Calculated properties

crystal; symmetry; system; method; remark; result
Rb4HCl3; P4/mmm, No. 123; -; PBE+D3; -; direction-averaged hole mass m_h (harmonic mean) 1.931 m_e
MoTaS4; Pmmn, No. 59; -; PBE; doubtful; electronic DOS in a window of about ±0.4 eV centered on the Fermi energy 0.415 states/eV per atom
Al3GaZn5MgO12; Cm, No. 8; -; MACE-MPA-0 (machine-learned potential); -; ΔE_f -2.2 eV per atom
MoWSTe3; P3m1, No. 156; -; PBE; -; "theoretical largest E_g near the Fermi energy 0.234 eV; theoretical energy gap between occupied and unoccupied states 0.234 eV"
(10-10) NbMnC2 surface; P63/mmc, No. 194; film thickness 12.2 Å; PBE; doubtful; electronic DOS in a window of about ±0.2 eV centered on the Fermi energy 0.539 states/eV per atom
GaIn3N4; P3m1, No. 156; neutral missing indium atom (v_{In}) (site 1 of 3), 32-site supercell; HSE06; -; "theoretical largest E_g near the Fermi energy 0.939 eV; theoretical energy gap between occupied and unoccupied states 0.939 eV; net spin magnetic moment per cell 3 Bohr magnetons; max. atomic spin moment m_s 0.608 Bohr magnetons"
(100) Al3P2As surface; Pmn21, No. 31; film thickness 5.9 Å; PBE; -; EA 5.1 eV
(010) CrZr4N5 surface; Immm, No. 71; film thickness 6.8 Å; HSE06; -; net magnetic moment μ 0.3 μB per atom
Hf2ZnMgO6; R3, No. 146; neutral missing hafnium atom (v_{Hf}) (site 1 of 2), vs. pure elements, 40 atoms/cell; SevenNet-0 (machine-learned potential); -; E_form 15.8 eV
PtVSe2Te2; Cm, No. 8; 2D slab, number of layers: 1; vdW-DF-cx; doubtful: it includes the strain energy of another functional's geometry; ΔE_f -0.3 eV per atom
Ru2PtNi; Pmmm; (110) surface, 4.3 Å film; r2SCAN; -; electron work function 5.3 eV
(100) ZrCo2Si2 surface; I4/mmm, No. 139; film thickness 3.7 Å; PBEsol; -; electron work function 4.7 eV